First-principles data

BEEF-vdW gives Cu2HgSiO4 (Pmn21) (-1.5% uniaxial strain along [010]) an energy relative to the unstrained cell of 0.580 meV/atom and a uniaxial stress, positive in tension of -0.824 GPa. MACE-MPA-0 (machine-learned potential) predicts that TiFe₄Si₃ (P4/mmm, No. 123) (biaxial ε_∥ = -2%, (001) plane) has an energy relative to the unstrained cell of 12.98 meV/atom and a mean in-plane stress, positive in tension of -9.706 GPa.